{"compound": "RbRh2As2", "space_group": "I4/mmm", "method": "r2SCAN+rVV10, for the best-conducting or the mean polarisation", "lowest plasmon energy ħω_p (highest-conductivity or averaged polarization) [eV]": 14.11}
{"compound": "alpha-calcium silicon nitride", "method": "r2SCAN, of the electrons alone, at long wavelengths", "real part of the refractive index": 2.151, "birefringence magnitude": 0.016}
{"compound": "Ti4CO2N", "space_group": "R-3m", "method": "PET-OMat, quasi-harmonic to first order (on a structure that the potential relaxed and DFT didn't)", "MLIP-predicted CLTE at T = 300 K, averaged over the three axes [ppm/°C]": 8.0, "mean α_L (ML potential, 300–1000 K) [ppm/°C]": 9.6, "mean Grüneisen constant at 300 K using a machine-learned force field": 1.61, "linear thermal expansion coefficient along the a axis at 300 K from a machine-learning potential [ppm/°C]": 9.2, "MLIP-predicted axial thermal expansion coefficient α_b at 300 K [ppm/°C]": 9.2, "MLIP-predicted c-axis CTE at 300 K [ppm/°C]": 5.5}
{"compound": "LiGe", "space_group": "P4/mmm", "method": "r2SCAN, from the optical spectrum", "conduction-electron plasma energy [eV]": 9.63}
{"compound": "NaTl2", "space_group": "P6222", "method": "a learned potential, harmonic, on a structure that the potential relaxed and DFT didn't", "lowest Γ-point optical phonon frequency from a machine-learned potential (negative if imaginary) [cm-1]": -17, "ω_max(Γ) (MLIP, no LO-TO splitting) [cm-1]": 158, "lowest vibrational wavenumber among modes that double the unit cell (machine-learned force field, negative when imaginary) [cm-1]": -13, "MLIP minimum phonon frequency ω_min (negative if imaginary, otherwise 0) [cm-1]": -17, "MLIP maximum phonon frequency [cm-1]": 163}
{"compound": "LiBiPt2O4", "space_group": "P4/nmm", "method": "DFT (r2SCAN)", "E_f [eV/atom]": -1.1}
{"compound": "rhombohedral copper scandium oxide", "method": "DD-r2SCANH with spin-orbit coupling", "excess of the smallest direct bandgap over the fundamental bandgap at the DD-r2SCANH level [eV]": 0.04}
{"compound": "KTe3", "space_group": "Cmcm", "system": "wavelength: 633, thickness: 10", "method": "PBE, for the best-conducting or the mean polarisation", "lowest plasmon energy ħω_p (highest-conductivity or averaged polarization) [eV]": 4.25}